PET-OMat-S (machine-learned potential) predicts that orthorhombic RuCoCu4Au3 (space group Imm2, no. 44) has a GH of 40.40 GPa, an E_Hill of 111.1 GPa, a frequency of the highest optical mode at Γ in the computed cell of 230.4 cm-1, a Hill-averaged Poisson ratio of 0.375, a longitudinal wave velocity of the polycrystalline aggregate of 3.942 km/s and an isotropic aggregate VS of 1.761 km/s. PET-MAD-S 1.6 (machine-learned potential) gives RbTlIn2I4 (space group P2/m) a GH of 5.25 GPa, an E_Hill of 13.97 GPa, a Hill-averaged Poisson ratio of 0.332, a longitudinal wave velocity of the polycrystalline aggregate of 2.084 km/s, an isotropic aggregate VS of 1.045 km/s and an elastic Debye temperature θD of 98.57 K. PET-OMat-S (machine-learned potential) predicts that monoclinic In2GaAl3N6 (space group Pm, no. 6) has a GH of 91.62 GPa, an E_Hill of 230.6 GPa, a Hill-averaged Poisson ratio of 0.259 and a calculated Vickers hardness (empirical relation) of 13.84 GPa. PET-OMAD-S (machine-learned potential) gives Y2Nb3C4 (space group C2/m) a GH of 99.13 GPa, an E_Hill of 246.3 GPa, a frequency of the highest optical mode at Γ in the computed cell of 649.8 cm-1, a Hill-averaged Poisson ratio of 0.242, a longitudinal wave velocity of the polycrystalline aggregate of 6.585 km/s and an isotropic aggregate VS of 3.840 km/s. MACE-MPA-0 (machine-learned potential) predicts that monoclinic Cu3Co2Pt4 (space group C2/m, no. 12) has a GH of 70.86 GPa, an E_Hill of 189.5 GPa, a frequency of the highest optical mode at Γ in the computed cell of 208.0 cm-1, a Hill-averaged Poisson ratio of 0.337, a longitudinal wave velocity of the polycrystalline aggregate of 4.409 km/s and an isotropic aggregate VS of 2.186 km/s. LDA predicts that orthorhombic Ca2SnTe3 (space group Immm, no. 71) has a GH of 27.49 GPa, an E_Hill of 68.80 GPa, a Hill-averaged Poisson ratio of 0.251, a longitudinal wave velocity of the polycrystalline aggregate of 3.969 km/s, an isotropic aggregate VS of 2.287 km/s and an elastic Debye temperature θD of 241.7 K. MACE-MPA-0 (machine-learned potential) predicts that orthorhombic MnIrCoPb (space group Imm2, no. 44) has a GH of 38.01 GPa, an E_Hill of 106.4 GPa, an elastic stiffness constant C11 of 195.7 GPa, an elastic stiffness constant C12 of 167.8 GPa, an elastic stiffness constant C44 of 72.38 GPa and a Hill-averaged Poisson ratio of 0.400. PET-OMat-S (machine-learned potential) predicts that orthorhombic TaTi2Fe3As3 (space group Amm2, no. 38) has a GH of 67.01 GPa, an E_Hill of 176.8 GPa, a frequency of the highest optical mode at Γ in the computed cell of 305.3 cm-1, an energy of mixing ΔE_mix (reference states: TiFeAs and TaFeAs, both in space group P-62m) of -6.532 meV per atom, a Hill-averaged Poisson ratio of 0.320 and a longitudinal wave velocity of the polycrystalline aggregate of 5.306 km/s. SevenNet-l3i5 (machine-learned potential) predicts that tetragonal Al5P2Sb3 (space group I-4m2, no. 119) has a GH of 26.42 GPa, an E_Hill of 69.17 GPa, an elastic stiffness constant C11 of 96.58 GPa, an elastic stiffness constant C12 of 36.97 GPa, an elastic stiffness constant C13 of 47.61 GPa and an elastic stiffness constant C33 of 85.80 GPa. PBEsol predicts that In3Al2PSb4 (space group Cm) has a GH of 25.32 GPa, an E_Hill of 65.11 GPa, a Hill-averaged Poisson ratio of 0.286, a calculated Vickers hardness (empirical relation) of 3.823 GPa and a longitudinal wave velocity of the polycrystalline aggregate of 4.088 km/s. PET-OMat-S (machine-learned potential) predicts that tetragonal CoCuSn4 (space group P4/mmm, no. 123) has a GH of 23.54 GPa, an E_Hill of 62.75 GPa, an elastic stiffness constant C11 of 92.02 GPa, an elastic stiffness constant C12 of 60.07 GPa, an elastic stiffness constant C13 of 39.51 GPa and an elastic stiffness constant C33 of 101.3 GPa. r2SCAN predicts that RhNi4 (space group I4/mmm) (remark: doubtful) has a GH of 109.2 GPa, an E_Hill of 281.5 GPa, an elastic stiffness constant C11 of 382.9 GPa, an elastic stiffness constant C12 of 114.0 GPa, an elastic stiffness constant C13 of 177.1 GPa and an elastic stiffness constant C33 of 295.2 GPa.